{"compound": "Al1 La2 Mg3 Pt2", "space_group": "Cm", "method": "r²SCAN", "interband ε2 (0.5 eV)": 74, "interband ε2 (0.75 eV)": 44, "interband ε2 (1 eV)": 29, "interband ε2 (1.25 eV)": 24, "interband ε2 (1.5 eV)": 22, "interband ε2 (2 eV)": 21}
{"compound": "Cu1 Hf4 Ru3", "space_group": "Pmmm", "method": "r²SCAN", "interband ε2 (3 eV)": 14, "interband ε2 (5 eV)": 13}
{"compound": "Y2Zn4Al3", "space_group": "Cmce", "method": "r²SCAN", "interband ε2 (3 eV)": 15, "interband ε2 (5 eV)": 7.3}
{"compound": "Hf2TaCo2", "space_group": "Immm", "method": "r²SCAN", "interband ε2 (3 eV)": 15, "interband ε2 (5 eV)": 9.6}
{"compound": "Fe2VGa", "space_group": "P4/mmm", "method": "r²SCAN", "interband ε2 (0.5 eV)": 56, "interband ε2 (0.75 eV)": 45, "interband ε2 (1 eV)": 34, "interband ε2 (1.25 eV)": 38, "interband ε2 (1.5 eV)": 37, "interband ε2 (2 eV)": 34}
{"compound": "Ag2 Al4 Au9", "space_group": "P3̄m1", "method": "r²SCAN", "interband ε2 (3 eV)": 6.4, "interband ε2 (5 eV)": 4.4}
{"compound": "Fe2 Sc1 Ta1", "space_group": "Fm3̄m", "method": "r²SCAN", "interband ε2 (0.5 eV)": 56, "interband ε2 (0.75 eV)": 36, "interband ε2 (1 eV)": 35, "interband ε2 (1.25 eV)": 29, "interband ε2 (1.5 eV)": 26, "interband ε2 (2 eV)": 24}
{"compound": "In1 Pt2 Rh1", "space_group": "I4̄m2", "method": "r²SCAN", "interband ε2 (3 eV)": 15, "interband ε2 (5 eV)": 5.6}
{"compound": "Mg6IrIn2", "space_group": "Immm", "method": "r²SCAN", "interband ε2 (3 eV)": 13, "interband ε2 (5 eV)": 3.5}
{"compound": "Ag5 As1 O6", "space_group": "C2/m", "method": "r²SCAN", "interband ε2 (3 eV)": 2.6, "interband ε2 (5 eV)": 2.8}
{"compound": "As2 Ni7 Sb2 Zn1", "space_group": "I4/mmm", "method": "r²SCAN", "interband ε2 (3 eV)": 12, "interband ε2 (5 eV)": 6.7}
{"compound": "As2 Ba1 Ce1 Pt2", "space_group": "P3̄m1", "method": "r²SCAN", "interband ε2 (0.5 eV)": 21, "interband ε2 (0.75 eV)": 18, "interband ε2 (1 eV)": 20, "interband ε2 (1.25 eV)": 18, "interband ε2 (1.5 eV)": 18, "interband ε2 (2 eV)": 11}
{"compound": "C2 Mg1 Sb1 Sc4", "space_group": "P6̄m2", "method": "r²SCAN", "interband ε2 (0.5 eV)": 48, "interband ε2 (0.75 eV)": 66, "interband ε2 (1 eV)": 38, "interband ε2 (1.25 eV)": 16, "interband ε2 (1.5 eV)": 11, "interband ε2 (2 eV)": 11}
{"compound": "Ag1 Au4 Mg2 Zn1", "space_group": "P4/mmm", "method": "r²SCAN", "interband ε2 (0.5 eV)": 53, "interband ε2 (0.75 eV)": 53, "interband ε2 (1 eV)": 32, "interband ε2 (1.25 eV)": 18, "interband ε2 (1.5 eV)": 17, "interband ε2 (2 eV)": 14}
{"compound": "Ga3 Sc1", "space_group": "P6₃/mmc", "method": "r²SCAN", "interband ε2 (0.5 eV)": 47, "interband ε2 (0.75 eV)": 46, "interband ε2 (1 eV)": 46, "interband ε2 (1.25 eV)": 56, "interband ε2 (1.5 eV)": 43, "interband ε2 (2 eV)": 38}
{"compound": "P1 Pd2", "space_group": "Pnma", "method": "r²SCAN", "interband ε2 (0.5 eV)": 64, "interband ε2 (0.75 eV)": 40, "interband ε2 (1 eV)": 29, "interband ε2 (1.25 eV)": 24, "interband ε2 (1.5 eV)": 22, "interband ε2 (2 eV)": 19}